TiNbC2 in R3m, no. 160
functional: RPA@r2SCAN
energy of formation: -0.58 eV/atom

PtB in P63/mmc
functional: SOGGA
energy of formation: 0.00 eV/atom

CaLaTi2O6 in R32, no. 155
functional: DFT-HSE06
energy of formation: -3.31 eV/atom

LaAu2ZnGa in I-4m2
functional: r2SCAN+D3(BJ)
remark: doubtful: it includes the strain energy of another functional's geometry
energy of formation: -0.67 eV/atom